Simulation summary

Within G0W0 from r²SCAN (with r²SCAN's spin-orbit coupling added), CaLiAs [Pnma, orthorhombic] is found to have a calculated direct bandgap Eg,dir (G0W0 with SOC) of 2.36 eV and a calculated ΔEg (direct minus fundamental, SOC-corrected G0W0) of 0.02 eV.
tetragonal perovskite strontium hafnate was studied in G0W0 from r²SCAN (with r²SCAN's spin-orbit coupling added), where its calculated direct bandgap Eg,dir (G0W0 with SOC) equals 6.37 eV and its calculated ΔEg (direct minus fundamental, SOC-corrected G0W0) equals 0.03 eV.